{"compound": "La2H2Te2SeS", "space_group": "No. 6", "method": "MS1", "cell volume per atom [A^3/atom]": 27.6}
{"compound": "MnCrAlB2", "space_group": "C2/m", "method": "PET-OMat-S (machine-learned potential)", "polycrystalline transverse sound velocity [km/s]": 4.984, "Debye temperature from elastic wave velocities [K]": 783.1}
{"compound": "ordered Ba0.5Ca0.5", "space_group": "No. 221", "method": "PET-OMAD-S (machine-learned potential)", "elastic stiffness c11 [GPa]": 11.97, "elastic stiffness c12 [GPa]": 12.86, "elastic stiffness c44 [GPa]": 8.04}
{"compound": "W3N2", "space_group": "No. 166", "method": "SevenNet-0 (machine-learned potential)", "enthalpy of formation [eV per atom]": -0.21}
{"compound": "TiAu4Al", "space_group": "No. 65", "method": "r²SCAN+SOC", "mean density of states in a window of roughly ±0.2 eV centred on E_F [states/eV per atom]": 0.232}
{"compound": "MgRh6Si4", "space_group": "No. 187", "method": "SOGGA", "cell volume per atom [A^3/atom]": 13.8}
{"compound": "AgAsSe", "space_group": "No. 164", "method": "PET-MAD-S 1.6 (machine-learned potential)", "enthalpy of formation [eV per atom]": 0.05}
{"compound": "Na2ZnSiS4", "space_group": "No. 82", "system": "on the lattice of Na2ZnSiSe4", "method": "GGA-PBEsol", "minimum optical phonon frequency ω_min at the Γ point (imaginary modes negative) [cm-1]": 23.54, "direction-averaged optical dielectric constant": 4.416, "directionally averaged long-wavelength refractive index": 2.101, "birefringence (n_e − n_o)": -0.015}